{"compound": "ABC-type thermal ALD of Ru on Ru(0001) (A = Ru(CO)₅, B = O₂, C = CH₃OH)", "system": "doses: 10 Pa for 2 s then 100 Pa for 10 s then 100 Pa for 10 s, with 5 s purges", "method": "a mean-field microkinetic model on rev-vdW-DF2 (worse than guessing on published processes)", "remark": "this model missed its lab check; the model has no sink for the precursor's carbon, so any that stays limits growth; no sign that the precursor is stable; rests on which adsorbates are assumed to crowd each other; the precursor may go on decomposing, so the real window may end far lower; the film may be impure", "ALD window upper limit (scan range 50–400 °C) [°C]": 50}